First-principles data

Crystal  System  Functional  Remark  Result
gaseous BH3(thf)⁺  doublet, cation of: trihydrido(tetrahydrofuran)boron  ωB97X-D3(BJ)  -  ZPE correction 4.030 eV
gaseous Mg(O2CH)⁺  singlet, cation of: (formato)magnesium  ωB97X-D3(BJ)  -  ZPE correction 0.665 eV; lowest normal-mode frequency (harmonic) 351 cm-1; highest vibrational frequency in the harmonic approximation 3158 cm-1
gaseous MoF4(OH)⁻  triplet, anion of: tetrafluoro(hydroxo)molybdenum  ωB97X-D3(BJ)  -  ZPE correction 0.600 eV; lowest normal-mode frequency (harmonic) 133 cm-1; highest vibrational frequency in the harmonic approximation 3782 cm-1
gaseous AlMe2(AsH3)⁻  singlet, anion of: (arsine)dimethylaluminium  ωB97X-D3(BJ)  -  ZPE correction 2.517 eV
gaseous BMe(OEt)  name: ethoxo(methyl)boron  ωB97X-D3(BJ)  -  ZPE correction 3.007 eV
gaseous NiCp(OH)⁻  doublet, anion of: (cyclopentadienyl)(hydroxo)nickel  ωB97X-D3(BJ)  -  ZPE correction 2.567 eV
gaseous IrF⁻  quartet, anion of: iridium monofluoride  ωB97X-D3(BJ)  -  ZPE correction 0.027 eV; harmonic frequency 439 cm-1
gaseous Mo(CO)⁻  quartet, anion of: carbonylmolybdenum  ωB97X-D3(BJ)  a ground state's spin is unsure  ZPE correction 0.188 eV
gaseous Ru(CO)(PF3)⁻  doublet, anion of: carbonyl(trifluorophosphine)ruthenium  ωB97X-D3(BJ)  -  ZPE correction 0.465 eV; lowest normal-mode frequency (harmonic) 20 cm-1; highest vibrational frequency in the harmonic approximation 1922 cm-1
gaseous ZnCl2(py)⁻  doublet, anion of: dichloro(pyridine)zinc  ωB97X-D3(BJ)  -  ZPE correction 2.448 eV
gaseous MoBr(CO)4⁺  singlet, cation of: bromotetracarbonylmolybdenum  ωB97X-D3(BJ)  a ground state's spin is unsure  ZPE correction 0.945 eV
gaseous TaCl4(dmp)⁺  doublet, cation of: tetrachloro(3-dimethylaminopropyl)tantalum  ωB97X-D3(BJ)  the ion is at best metastable  ZPE correction 4.779 eV
gaseous Hf(OMe)2⁺  doublet, cation of: dimethoxohafnium  ωB97X-D3(BJ)  -  ZPE correction 2.292 eV
gaseous CuF(OH)  name: fluoro(hydroxo)copper  ωB97X-D3(BJ)  -  ZPE correction 0.384 eV
gaseous TaCl2I⁻  quartet, anion of: dichloroiodotantalum  ωB97X-D3(BJ)  -  ZPE correction 0.062 eV
gaseous CoH(CO)  name: carbonylhydridocobalt  ωB97X-D3(BJ)  -  ZPE correction 0.371 eV; lowest normal-mode frequency (harmonic) 240 cm-1; highest vibrational frequency in the harmonic approximation 2180 cm-1
gaseous As(OMe)3⁻  doublet, anion of: trimethoxyarsine  ωB97X-D3(BJ)  the ion is at best metastable  ZPE correction 3.346 eV
gaseous TiF4(PH3)⁻  doublet, in loosely held pieces, anion of: tetrafluoro(phosphine)titanium  ωB97X-D3(BJ)  -  ZPE correction 0.904 eV
gaseous CF3CH=CHCF3  name: (E)-1,1,1,4,4,4-hexafluoro-2-butene  ωB97X-D3(BJ)  -  ZPE correction 1.720 eV
gaseous SnH3(SH)⁻  doublet, anion of: trihydrido(sulfanyl)tin  ωB97X-D3(BJ)  -  ZPE correction 0.706 eV; lowest normal-mode frequency (harmonic) 138 cm-1; highest vibrational frequency in the harmonic approximation 2753 cm-1
gaseous ReOF5  name: pentafluorooxorhenium  ωB97X-D3(BJ)  -  ZPE correction 0.436 eV; lowest normal-mode frequency (harmonic) 124 cm-1; highest vibrational frequency in the harmonic approximation 1119 cm-1
gaseous InMe2(NH3)⁺  singlet, cation of: amminedimethylindium  ωB97X-D3(BJ)  -  ZPE correction 2.996 eV
gaseous Sn(OH)  name: hydroxotin  ωB97X-D3(BJ)  -  ZPE correction 0.323 eV
gaseous Co(EtCp)⁻  quartet, anion of: (ethylcyclopentadienyl)cobalt  ωB97X-D3(BJ)  -  ZPE correction 3.769 eV
gaseous BMe(OH2)⁺  doublet, cation of: aqua(methyl)boron  ωB97X-D3(BJ)  -  ZPE correction 1.747 eV; lowest normal-mode frequency (harmonic) 33 cm-1; highest vibrational frequency in the harmonic approximation 3733 cm-1
gaseous AlH(NMe2)2  name: bis(dimethylamido)hydridoaluminium  ωB97X-D3(BJ)  -  ZPE correction 4.705 eV
gaseous SiI(NMe2)3⁺  doublet, cation of: tris(dimethylamino)iodosilane  ωB97X-D3(BJ)  -  ZPE correction 6.836 eV
gaseous AgCl  name: silver monochloride  ωB97X-D3(BJ)  -  ZPE correction 0.021 eV; harmonic frequency 342 cm-1
gaseous W(CO)3(N2)⁻  doublet, anion of: tricarbonyl(dinitrogen)tungsten  ωB97X-D3(BJ)  -  ZPE correction 0.851 eV
gaseous Ti(vinyl)4  name: tetravinyltitanium  ωB97X-D3(BJ)  -  ZPE correction 4.491 eV
gaseous Mn(CO)⁻  quintet, anion of: carbonylmanganese  ωB97X-D3(BJ)  -  ZPE correction 0.159 eV
gaseous InCpMe⁺  singlet, cation of: (cyclopentadienyl)(methyl)indium  ωB97X-D3(BJ)  -  ZPE correction 3.290 eV